| crystal | case | theory | remark | result |
|---|---|---|---|---|
| isolated neutral Ru–Ir atom pair | lowest electronic state found, spin-unrestricted | scalar-relativistic r²SCAN | - | 2M_S at R = 0.9 Å 3; 2M_S at R = 1 Å 3; 2M_S at R = 1.1 Å 1; 2M_S at R = 1.2 Å 1; 2M_S at R = 1.3 Å 1; 2M_S at R = 1.4 Å 1 |
| Si dangling bond (backed by two Ge and one O) with added S near the interface of HfO2/SiO2 on Si0.75Ge0.25(001) strained to Si | 0.4 Å into the Si0.75Ge0.25 from interface 4, the lower (001) face of Si0.75Ge0.25 against SiO2 | HSE | one site in one model | net magnetic moment (spin only) in charge state 0 1 Bohr magnetons; shortest bond length of the S atom, to Si, charge state 0 1.991 Å; intrinsic atomic orbital charge, S atom, q = 0 -0.56 e; maximum on-site spin moment from Hirshfeld partitioning, on S, charge state 0 0.12 Bohr magnetons |
| (Ca, Si)-codoped w-AlN with Ca on 8.33% and Si on 8.33% of cation sites | (0001) film at -3% biaxial strain, one quasi-random Al40Ca4Si4N48 cell, lowest unconstrained path found for polarization reversal in 48 formula units | r²SCAN+rVV10 | - | cell volume per cation at the saddle point 21.13 Å³; c/a ratio at the transition state 1.726; calculated band gap (at the transition state) 3.5 eV |
| Ta_Sc defect 4.9 Å beneath the Al/Sc-terminated (111) surface of Al$_3$Sc | - | r²SCAN+rVV10 on rescaled rev-vdW-DF2 geometries | the same calculation in rev-vdW-DF2 missed its lab check on pure metals | substitution energy of Ta for Sc relative to bulk Ta and bulk Sc 0.87 eV |
| cyclo[C(CH(CH$_3$)$_2$)CHCHC(CH$_2$)CHCH]_ad + O_ad → cyclo[C(C(CH$_3$)$_2$)CHCHC(CH$_2$)CHCH]_ad + OH_ad on the (0001) surface of Ru | - | rev-vdW-DF2 | this method missed its lab check | reaction barrier referenced to the separately adsorbed reactants 1.64 eV |
| gaseous SiF2BrI | name: bromodifluoroiodosilane | ωB97M-V//ωB97X-D3(BJ) | - | I 5p character of the orbital vacated on vertical ionization 85 %; Br 4p character of the orbital vacated on vertical ionization 13 %; RMS radius of the vertically ionized orbital 1.9 Å |
| gaseous GaF3 | name: gallium trifluoride | binary-encounter-Bethe (BEB) theory on Hartree-Fock orbitals with an ωB97M-V threshold | not checked against measurements; its ionization threshold is unsure | total electron-impact ionization cross section Q$_{ion}$(15 eV) 0.00338 Å²; total electron-impact ionization cross section Q$_{ion}$(20 eV) 0.505 Å²; total electron-impact ionization cross section Q$_{ion}$(30 eV) 2.10 Å²; total electron-impact ionization cross section Q$_{ion}$(50 eV) 3.95 Å²; total electron-impact ionization cross section Q$_{ion}$(70 eV) 4.85 Å²; total electron-impact ionization cross section Q$_{ion}$(100 eV) 5.35 Å² |
| clean MgO(100) surface | recoil ejection of O from the surface, kick 25° from the outward normal at a random open azimuth to the O atom, which has 5 O-Mg bonds to the surface and is outermost, 1.41 nm² cell at 0 K, one trajectory after a recoil of 13.17 eV | r²SCAN molecular dynamics | - | maximum restoring force on the O atom 3.96 eV/Å; upward shift of the oxygen atom where the force is largest 1.64 Å; zenith angle of the direction of travel as the ejected O clears the surface 38 °; lateral KE of the ejected O as it comes clear 0.96 eV; kinetic energy E$_k$ of the slab as the oxygen atom comes free of the surface 0.62 eV; max. displacement in the slab as the O gets clear 0.59 Å |